r2SCAN run on Zn2La3 (space group P4/mbm) finished: shear modulus = 11 GPa, Young's modulus = 29 GPa
r2SCAN run on ZnPrCsTe3 (space group Cmcm) finished: shear modulus = 9 GPa, Young's modulus = 23 GPa
r2SCAN run on PtBiSe (space group P2_13) finished: shear modulus = 36 GPa, Young's modulus = 97 GPa
r2SCAN run on Ba3SnN (space group P63/mmc) finished: shear modulus = 6 GPa, Young's modulus = 17 GPa
r2SCAN run on Sc4CoZn3 (space group P4/mmm) finished: shear modulus = 53 GPa, Young's modulus = 132 GPa
r2SCAN run on Sc6TeSe5 (space group C2/m) finished: shear modulus = 40 GPa, Young's modulus = 104 GPa
r2SCAN run on SrPd2Zn2 (space group I4/mmm) finished: shear modulus = 22 GPa, Young's modulus = 61 GPa
r2SCAN run on V3CP (space group Cmcm) finished: shear modulus = 127 GPa, Young's modulus = 323 GPa